C14H18Br4GeN2 in C2/m / r2SCAN+rVV10 / electron effective mass along [010] 0.58 m_0 / electron m* at 2° relative to the a axis 3.3 m_0 / electron effective mass m_e* at 2° from the (001) normal 5.6 m_0
LiTl3S2 in C2/m / r2SCAN+rVV10 / effective mass of electrons at an angle of 17° to the normal of the (100) plane 0.29 m_0 / electron effective mass m_e* at 17° from c 0.71 m_0 / electron effective mass along [010] 1.1 m_0
F11Hf2Y in Ibam, #72 / DFT (r2SCAN) / electron effective mass along [010] 1.1 m_0 / effective electron mass in the a direction 1.4 m_0 / effective mass of electrons along the crystallographic c axis 1.6 m_0
Co2F2O3Se in Pnma, #62 / r2SCAN+U / effective electron mass in the a direction 8.1 m_0
AgCl6KSe in P312, #149 / r2SCAN+rVV10 / ab-plane effective electron mass 3.6 m_0 / effective mass of electrons along the crystallographic c axis 1.7 m_0
CeF2LaS2 in P4mm, #99 / DFT (r2SCAN) / ab-plane effective electron mass 0.37 m_0 / effective mass of electrons along the crystallographic c axis 1.2 m_0
Ag2F8Sr in I422, #97 / DFT (r2SCAN) / ab-plane effective electron mass 9.1 m_0 / effective mass of electrons along the crystallographic c axis 2.6 m_0
brookite titanium dioxide / DFT (r2SCAN) / effective mass of electrons along the crystallographic c axis 0.70 m_0 / electron effective mass along [010] 3.2 m_0 / effective electron mass in the a direction 4.5 m_0 [experiment: TiO2 (anatase, I41/amd): electron mass = 1 m_e (smallest effective mass, slightly oxygen-deficient), electron mass = 1 m_e (single crystal)]
RbK2CaI5 in Immm / r2SCAN+rVV10 / effective electron mass in the a direction 0.38 m_0 / effective mass of electrons along the crystallographic c axis 0.38 m_0 / electron effective mass along [010] 0.44 m_0
C4H12F3FeN2O4S in P-1, #2 / r2SCAN+rVV10 / effective electron mass in the a direction 23 m_0
Al2Li2S3Se in C2, #5 / DFT (r2SCAN) / electron effective mass along [010] 0.40 m_0 / effective mass of electrons along the crystallographic c axis 0.41 m_0 / electron effective mass perpendicular to the bc plane 0.49 m_0
C14H20O3S in C2, #5 / r2SCAN+rVV10 / electron effective mass m_e* at 6° from the (001) normal 3.1 m_0 / electron m* at 6° relative to the a axis 15 m_0